crystal & space group & method & width of hyperbolic range [eV] & mean interband ε2 from 800 to 2500 nm \\
\hline
FeCu$_{3}$ & P4/mmm & r²SCAN & 0.00 & 54 \\
La$_{2}$Pd$_{3}$Ga$_{2}$ & Cmcm & r²SCAN & 0.00 & 39 \\